According to BEEF-vdW on rescaled rev-vdW-DF2 geometries, atomic N on the stepped Mo(321) surface (N at its most stable site, 1.8 atoms/nm²) (remark: the same calculation in rev-vdW-DF2 missed its lab check on pure metals) has an adsorption energy (N taken from gaseous NH3 minus 3/2 H2, negative if exothermic) of -0.59 eV. At the r²SCAN+rVV10 level, AlCl3 adsorbed on α-cristobalite SiO2(101) with 4.9 F per nm² (coverage 0.61 per nm², intact) (remark: not checked against measurements) shows an adsorption energy (against half a free Al2Cl6 molecule) of -0.01 eV. At the HSE06-D3//r²SCAN+rVV10 level, AlMe2Cl adsorbed on fluorinated β-Ga2O3(010), with 2.9 terminal F and 8.7 bridging F per nm² (molecularly adsorbed at 0.73 per nm²) (remark: not checked against measurements; the surface is metastable, as it has a lower form; at best metastable, as a reacted form is lower in r2SCAN+rVV10) shows an adsorption energy (against half a free [AlMe2Cl]2 molecule) of -1.60 eV. According to HSE06-D3//r²SCAN+rVV10, dimethylaluminum chloride on clean GaP(110) (molecularly adsorbed at 0.80 per nm²) (remark: the same calculation in r2SCAN+rVV10 missed its lab check) has an adsorption energy (against half a free [AlMe2Cl]2 molecule) of -1.30 eV. At the RPBE-D3//r²SCAN+rVV10 level, AlMe2Cl adsorbed on β-Si3N4(0001) with 6.0 OH and 6.0 NH per nm² (coverage 0.67 per nm², intact) (remark: not checked against measurements; the surface is metastable, as it has a lower form; a bond of the surface opens) shows an adsorption energy (against half a free [AlMe2Cl]2 molecule) of -0.75 eV. According to rev-vdW-DF2 on r²SCAN+rVV10 geometries, one H2O molecule on free-standing graphene with a divacancy (remark: r2SCAN+rVV10 missed its lab check on the few such cases measured; the molecule can also react with the sheet) has an adsorption energy (in its physisorption well, negative if bound) of -0.141 eV. According to HSE06-D3//r²SCAN+rVV10, AlCl3 on clean tetragonal SrTiO3(001) with an outermost SrO layer (molecularly adsorbed at 0.83 per nm²) (remark: not checked against measurements; the real surface's reconstruction is left out) has an adsorption energy (against half a free Al2Cl6 molecule) of -4.10 eV. According to ωB97M-V//r²SCAN+rVV10, the reaction As4(g) → As4* (adsorption of a growth species) on clean Si(001)-2×1 terminated by a monolayer of As (A = 2.36 nm² per surface cell) (remark: not checked against measurements) has an adsorption energy (negative if bound) of -0.64 eV.